DFT results

r²SCAN predicts that Ag4AuBi (Pmma) has a small-sphere absorption in water over the 400–700 nm range of 17 μm²/μm³ and a small-sphere absorption in water over the 700–1350 nm range of 3.1 μm²/μm³. r²SCAN gives AuRhSr4 (P4/mmm) a small-sphere absorption in water over the 400–700 nm range of 41 μm²/μm³ and a small-sphere absorption in water over the 700–1350 nm range of 5.6 μm²/μm³. r²SCAN predicts that GaPd6Sb2 (P-62m) has a small-sphere absorption in water over the 400–700 nm range of 17 μm²/μm³ and a small-sphere absorption in water over the 700–1350 nm range of 4.8 μm²/μm³. r²SCAN gives Ni3Sc2P4 (P-4m2) a small-sphere absorption in water over the 400–700 nm range of 16 μm²/μm³ and a small-sphere absorption in water over the 700–1350 nm range of 5.9 μm²/μm³. r2SCAN+rVV10 gives Ca2Sb (P4/nmm) a small-sphere absorption in water over the 400–700 nm range of 7.3 μm²/μm³ and a small-sphere absorption in water over the 700–1350 nm range of 3.3 μm²/μm³. r²SCAN predicts that W8Ta (I4/mmm) has a small-sphere absorption in water over the 400–700 nm range of 11 μm²/μm³ and a small-sphere absorption in water over the 700–1350 nm range of 4.7 μm²/μm³. r²SCAN gives ordered Mg0.5Zn0.5Ga3 (P4/mmm) a small-sphere absorption in water over the 400–700 nm range of 2.6 μm²/μm³ and a small-sphere absorption in water over the 700–1350 nm range of 0.68 μm²/μm³. r²SCAN predicts that Bi2Au9Ca (R-3m) has a small-sphere absorption in water over the 400–700 nm range of 15 μm²/μm³ and a small-sphere absorption in water over the 700–1350 nm range of 5.0 μm²/μm³. r²SCAN predicts that Sn3AgSr2 (Pmm2) has a small-sphere absorption in water over the 400–700 nm range of 12 μm²/μm³ and a small-sphere absorption in water over the 700–1350 nm range of 7.3 μm²/μm³. r²SCAN predicts that CaPdAl2 (Cmcm) has a small-sphere absorption in water over the 400–700 nm range of 21 μm²/μm³ and a small-sphere absorption in water over the 700–1350 nm range of 6.7 μm²/μm³. r²SCAN predicts that Ag3IrY4 (P4/mmm) has a small-sphere absorption in water over the 400–700 nm range of 29 μm²/μm³ and a small-sphere absorption in water over the 700–1350 nm range of 8.6 μm²/μm³. r²SCAN predicts that AuNiLaGe2 (P4/nmm) has a small-sphere absorption in water over the 400–700 nm range of 17 μm²/μm³ and a small-sphere absorption in water over the 700–1350 nm range of 7.1 μm²/μm³. r²SCAN gives AlWSi (I4mm) a small-sphere absorption in water over the 400–700 nm range of 8.1 μm²/μm³ and a small-sphere absorption in water over the 700–1350 nm range of 6.1 μm²/μm³. r2SCAN+U gives Magnéli phase V5O9 (P-1) a small-sphere absorption in water over the 400–700 nm range of 8.9 μm²/μm³ and a small-sphere absorption in water over the 700–1350 nm range of 9.8 μm²/μm³. r²SCAN predicts that InAuAgCa (F-43m) has a small-sphere absorption in water over the 400–700 nm range of 32 μm²/μm³ and a small-sphere absorption in water over the 700–1350 nm range of 2.5 μm²/μm³. r²SCAN predicts that Mg5PdIn6 (Immm) has a small-sphere absorption in water over the 400–700 nm range of 7.8 μm²/μm³ and a small-sphere absorption in water over the 700–1350 nm range of 3.2 μm²/μm³.